Within r2SCAN+D3(BJ), monoclinic ordered NiSe1.5S0.5 [C2/m, no. 12] (ordered, space group C2/m, 29% unlike pairs) is found to have a density of states within about 0.4 eV of the Fermi energy of 0.445 states/eV per atom and a total energy with respect to the C2/m configuration with 42% unlike-atom pairs of -1.587 meV per atom.
Within GW (G0W0 from PBE), Li2S [P63/mmc] is found to have a calculated energy band gap of 4.80 eV.
Within PET-OMAD-S (machine-learned potential), monoclinic PbZnSSe [P2/m, no. 10] is found to have a heat of formation of -0.32 eV atom⁻¹.
Within HSEsol, monoclinic ZnSnN2 [P21/c, no. 14] is found to have a calculated Eg^dir of 1.298 eV.
LaRuGe [P4/nmm] was studied in PET-MAD-S 1.6 (machine-learned potential), where its cell volume per atom equals 22.1 Å3/atom.
Within TM, monoclinic Pd3Pt3Ge8 [Pm, no. 6] (ordered, space group Pm, 75% unlike pairs) (remark: doubtful: it includes the strain energy of another functional's geometry) is found to have a total energy with respect to the P2/m configuration with 100% unlike-atom pairs of -2.187 meV per atom.
Within hybrid DFT (HSE06), AuAl [P21/m] is found to have a density of states within about 0.2 eV of the Fermi energy of 0.193 states/eV per atom.
cubic NbAu7 [Fm-3m, no. 225] was studied in WC, where its softest optical mode frequency at q = 0 (negative if unstable) equals 52.21 cm⁻¹.
Within PET-MAD-S 1.6 (machine-learned potential), tetragonal Ba6Bi3N2 [I4/mmm, no. 139] (+2% uniaxial strain parallel to [110]) is found to have a cell volume per atom of 38.0 Å3/atom.
Within DFT (PBEsol), tetragonal SrPdZnAsSb [P4/nmm, no. 129] is found to have a heat of formation of -0.63 eV atom⁻¹.
hexagonal Ti6Ge2Ta [P-62m, no. 189] was studied in DFT (PBEsol), where its cell volume per atom equals 16.5 Å3/atom.
trigonal In2Al4As5Sb [P3m1, no. 156] was studied in DFT (r2SCAN), where its cell volume per atom equals 25.7 Å3/atom.
HfAuF6 [Fm-3m] was studied in PET-MAD-S 1.6 (machine-learned potential), where its softest optical mode frequency at q = 0 (negative if unstable) equals -55.34 cm⁻¹.
Within PBEsol+D3, tetragonal Au2AlBSe4 [I-4, no. 82] is found to have a heat of formation of -0.19 eV atom⁻¹.
orthorhombic GdAuOS [Cmme, no. 67] was studied in SevenNet-0 (machine-learned potential), where its softest optical mode frequency at q = 0 (negative if unstable) equals 28.69 cm⁻¹.
Within DFT (r2SCAN), monoclinic CaTiP2O8 [C2/m, no. 12] ((100) biaxial strain, ε = +1.2%) is found to have a cell volume per atom of 12.4 Å3/atom.
tetragonal Hf2WPt [P4/mmm, no. 123] was studied in DFT (r2SCAN), where its stiffness matrix element C13 equals 132.2 GPa, its stiffness matrix element C33 equals 291.9 GPa, its stiffness matrix element C44 equals 73.21 GPa, its VRH Poisson's ratio equals 0.336, its longitudinal wave speed cL in a polycrystal equals 4.101 km s⁻¹ and its transverse elastic wave velocity in the polycrystal equals 2.037 km s⁻¹.
Within DFT (r2SCAN), trigonal Pb2Cd6S7Se [P3m1, no. 156] is found to have a heat of formation of -0.69 eV atom⁻¹.
tetragonal MnF2 [P4/nbm, no. 125] was studied in HSE06+SOC, where its magnetization M equals 0.00 μB/atom.
monoclinic FeTi2Te4 [C2/m, no. 12] was studied in DFT (PBEsol), where its mean bond length between the Ti site and its 7 nearest neighbours equals 2.796 Å.
Within TM, rhombohedral W2RuCo3 [R-3m, no. 166] is found to have a density of states within about 0.2 eV of the Fermi energy of 1.062 states/eV per atom, a spin polarisation in the vicinity of the Fermi level of -20.08 % and a maximum local spin moment of 1.238 μ_B.
Within HSEsol, trigonal Ca2CdZnO2S2 [P3m1, no. 156] is found to have a calculated Eg^dir of 3.000 eV.
Y3CuSe6 [P-1] (+3% uniaxial strain along [001]) was studied in HISS, where its energy relative to the unstrained structure equals 4.763 meV per atom and its uniaxial tensile stress (negative in compression) equals 1.991 GPa.
Within MACE-MPA-0 (machine-learned potential), hexagonal MgZr8 [P6/mmm, no. 191] (remark: without LO-TO splitting) is found to have a highest phonon wavenumber at q = 0 (without LO–TO splitting) of 201 cm⁻¹.
Within HSE06+D3, monoclinic C3FN [P21/m, no. 11] (3 GPa) is found to have a unit-cell edge length a of 4.275 Å, a lattice parameter b of 5.360 Å, a c of 5.753 Å, a D_calc of 1.765 g/cc, an avg. NN distance rNN of 1.192 Å and an average distance from the F site to its first coordination shell of 1.258 Å.
tetragonal CuIn3Sb2Se2 [P-4m2, no. 115] was studied in PET-OMAD-S (machine-learned potential), where its softest optical mode frequency at q = 0 (negative if unstable) equals 31.29 cm⁻¹.
orthorhombic Sr2CuAuIn4 [Amm2, no. 38] was studied in DFT (r2SCAN) (remark: doubtful), where its density of states within about 0.2 eV of the Fermi energy equals 0.392 states/eV per atom.
cubic VAu [Pm-3m, no. 221] was studied in TM (remark: doubtful), where its density of states within about 0.2 eV of the Fermi energy equals 0.910 states/eV per atom.
Within WC, orthorhombic VMnIrNi [Pmmm, no. 47] (remark: doubtful) is found to have a heat of formation of -0.32 eV atom⁻¹.
V2Ni [I4/mcm] was studied in DFT (r2SCAN), where its cell volume per atom equals 12.6 Å3/atom.
tetragonal SrCuO2 was studied in DFT-LDA, where its density of states within about 0.2 eV of the Fermi energy equals 0.185 states/eV per atom and its avg. Fermi velocity vF equals 6.561 10⁵ m/s.
Within DFT (r2SCAN), monoclinic LiCd2GaSe3S [Cc, no. 9] is found to have an orientationally averaged effective hole mass (harmonic average) of 0.455 m_e and a total energy with respect to the Cm configuration with 67% unlike-atom pairs of 40.84 meV per atom.